Compound; System; Method; Remark; Isotropic ¹¹⁵In hyperfine coupling [MHz]; Principal ¹¹⁵In hyperfine value (smallest in size) [MHz]; Principal ¹¹⁵In hyperfine value (middle in size) [MHz]; Principal ¹¹⁵In hyperfine value (largest in size) [MHz]
a-In–Ga–Zn–O with cation ratio In:Ga:Zn = 2:3:1; "In atom (neighbours O at 2.10, 2.13, 2.15, 2.20 and 2.33 Å; nearest metal Ga at 3.14 Å; 2.56 Å from the defect) at an O vacancy (charge +1; the missing O was bonded to 2 In and 1 Ga; nearest metals Ga at 1.6 Å, In at 2.5 Å, In at 2.6 Å, Zn at 2.9 Å and Ga at 2.9 Å)"; LAK on r²SCAN geometries; "not checked against measurements; a learned potential made the glass; the isotropic part lacks core polarization; this form is never the stable one in HSE06"; 499; 467; 473; 558
amorphous InGaZnO4 quenched at 3 K/ps; "In atom (neighbours O at 2.05, 2.09, 2.18, 2.24 and 2.25 Å; nearest metal In at 3.13 Å; 2.4 Å from the defect) at an O vacancy (charge +1; the missing O was bonded to 2 In and 1 Ga; nearest metals Ga at 1.7 Å, In at 1.9 Å, In at 2.4 Å, Zn at 3.2 Å and Zn at 3.3 Å)"; HSE06 on r²SCAN geometries; "not checked against measurements; a learned potential made the glass; this method's Ga and In couplings were 30 to 70% too small in two measured radicals; the isotropic part lacks core polarization; this form is never the stable one in HSE06"; -17.4; -15.1; -18.1; -18.9
a-In–Ga–Zn–O with cation ratio In:Ga:Zn = 3:2:1; "In atom (neighbours O at 2.09, 2.09, 2.12, 2.20 and 2.47 Å; nearest metal Ga at 3.07 Å; 2.7 Å from the defect) at an O vacancy (charge +1; the missing O was bonded to 3 In and 1 Ga; nearest metals In at 1.6 Å, Ga at 2.0 Å, In at 2.5 Å, In at 2.7 Å and Zn at 3.3 Å)"; HSE06 on r²SCAN geometries; "not checked against measurements; a learned potential made the glass; it may ionize in a larger cell; this method's Ga and In couplings were 30 to 70% too small in two measured radicals; the isotropic part lacks core polarization; this form is never the stable one in HSE06"; 237; 236; 236; 240
non-crystalline In-Ga oxide of metal composition In:Ga = 2:1; "In atom (neighbours O at 2.05, 2.06 and 2.11 Å; nearest metal In at 3.09 Å; 2.18 Å from the defect) at an O vacancy (charge +1; the missing O was bonded to 4 In; nearest metals In at 2.1 Å, In at 2.2 Å, In at 2.3 Å, In at 2.7 Å and Ga at 3.6 Å)"; HSE06 on r²SCAN geometries; "not checked against measurements; a learned potential made the glass; this method's Ga and In couplings were 30 to 70% too small in two measured radicals; the isotropic part lacks core polarization; this form is never the stable one in HSE06"; 1178; 1117; 1123; 1295
amorphous In-Ga oxide (In:Ga = 1:5); "In atom (neighbours O at 2.08, 2.11, 2.18, 2.18 and 2.35 Å; H at 2.00 Å; nearest metal Ga at 3.08 Å; 2.0 Å from the defect) at an O vacancy holding two H (charge +1; as two H on metals; the missing O was bonded to 1 In and 3 Ga; nearest metals Ga at 2.1 Å, Ga at 2.3 Å, In at 2.3 Å, Ga at 2.9 Å and In at 3.6 Å)"; r²SCAN; "a learned potential made the glass; the structure isn't a minimum in HSE06; this method's Ga and In couplings were 30 to 70% too small in two measured radicals; the isotropic part lacks core polarization; this form is never the stable one in HSE06"; 21.1; 19.1; 19.8; 24.5
a-In–Ga–Zn–O with cation ratio In:Ga:Zn = 1:3:6; "In atom (neighbours O at 2.03, 2.13, 2.23 and 2.26 Å; nearest metal Zn at 2.82 Å; 2.15 Å from the defect) with the most spin in its sphere at an O vacancy (charge +1; the missing O was bonded to 1 In, 1 Ga and 1 Zn; nearest metals In at 2.1 Å, Ga at 2.2 Å, Zn at 2.4 Å, Zn at 3.2 Å and Ga at 3.2 Å)"; LAK on r²SCAN geometries; "not checked against measurements; a learned potential made the glass; it may ionize in a larger cell; the isotropic part lacks core polarization; this form is never the stable one in HSE06"; 4657; 4565; 4567; 4840
a-In–Ga–Zn–O with cation ratio In:Ga:Zn = 2:1:1; "In atom (neighbours O at 2.04, 2.13, 2.22, 2.25 and 2.34 Å; nearest metal Zn at 3.11 Å; 4.52 Å from the defect) at an O vacancy (charge +1; the missing O was bonded to 2 In and 2 Zn; nearest metals Zn at 1.8 Å, Zn at 1.9 Å, In at 2.0 Å, In at 2.4 Å and Ga at 3.7 Å)"; r²SCAN; "not checked against measurements; a learned potential made the glass; it may ionize in a larger cell; this method's Ga and In couplings were 30 to 70% too small in two measured radicals; the isotropic part lacks core polarization; this form is never the stable one in HSE06"; 331; 326; 326; 342
a-In–Ga–Zn–O with cation ratio In:Ga:Zn = 3:1:2; "In atom (neighbours O at 2.13, 2.13, 2.20, 2.24, 2.25 and 2.26 Å; nearest metal Zn at 2.92 Å; 3.12 Å from the defect) at interstitial H (charge 0; as H on metal; nearest metals In at 2.4 Å, Zn at 2.7 Å, Zn at 2.8 Å, Zn at 3.0 Å and In at 3.1 Å)"; r²SCAN; "a learned potential made the glass; the structure isn't a minimum in HSE06; this method's Ga and In couplings were 30 to 70% too small in two measured radicals; the isotropic part lacks core polarization; this form is never the stable one in HSE06"; -29.0; -28.3; -28.8; -29.7
amorphous In-Ga-Zn oxide (In:Ga:Zn = 5:1:6); "In atom (neighbours O at 2.13, 2.15, 2.15, 2.20, 2.22 and 2.42 Å; nearest metal Zn at 3.02 Å; 4.27 Å from the defect) at an O vacancy (charge +1; the missing O was bonded to 1 In, 1 Ga and 2 Zn; nearest metals Zn at 1.8 Å, Zn at 1.8 Å, In at 2.6 Å, Ga at 2.9 Å and Zn at 3.5 Å)"; HSE06 on r²SCAN geometries; "not checked against measurements; a learned potential made the glass; it may ionize in a larger cell; this method's Ga and In couplings were 30 to 70% too small in two measured radicals; the isotropic part lacks core polarization; this form is never the stable one in HSE06"; 68.1; 67.7; 67.8; 68.8
non-crystalline In-Ga oxide of metal composition In:Ga = 3:1; "In atom (neighbours O at 2.06, 2.08, 2.08 and 2.17 Å; nearest metal Ga at 3.15 Å; 2.14 Å from the defect) with the most spin in its sphere at an O vacancy (charge +1; the missing O was bonded to 3 In; nearest metals In at 2.1 Å, In at 2.3 Å, In at 2.4 Å, In at 2.8 Å and Ga at 3.7 Å)"; HSE06 on r²SCAN geometries; "not checked against measurements; a learned potential made the glass; it may ionize in a larger cell; this method's Ga and In couplings were 30 to 70% too small in two measured radicals; the isotropic part lacks core polarization; this form is never the stable one in HSE06"; 1324; 1281; 1282; 1409
a-In–Ga–Zn–O with cation ratio In:Ga:Zn = 5:1:3; "In atom (neighbours O at 2.05, 2.06, 2.18, 2.18 and 2.21 Å; nearest metal In at 2.98 Å; 5.21 Å from the defect) at an O vacancy (charge +1; the missing O was bonded to 2 In and 2 Zn; nearest metals Zn at 1.7 Å, In at 2.1 Å, In at 2.2 Å, Zn at 2.9 Å and Zn at 3.4 Å)"; HSE06 on r²SCAN geometries; "not checked against measurements; a learned potential made the glass; the structure isn't a minimum in HSE06; it may ionize in a larger cell; this method's Ga and In couplings were 30 to 70% too small in two measured radicals; the isotropic part lacks core polarization; this form is never the stable one in HSE06"; 103; 99.0; 99.0; 110
non-crystalline In-Zn oxide of metal composition In:Zn = 2:1; "In atom (neighbours O at 2.12, 2.15, 2.16, 2.17 and 2.19 Å; nearest metal Zn at 3.05 Å; 4.79 Å from the defect) at an O vacancy (charge +1; the missing O was bonded to 2 In and 1 Zn; nearest metals Zn at 2.0 Å, In at 2.0 Å, In at 2.0 Å, In at 3.6 Å and Zn at 3.6 Å)"; LAK on r²SCAN geometries; "not checked against measurements; a learned potential made the glass; the structure isn't a minimum in HSE06; it may ionize in a larger cell; the isotropic part lacks core polarization; this form is never the stable one in HSE06"; 53.7; 53.0; 53.4; 54.5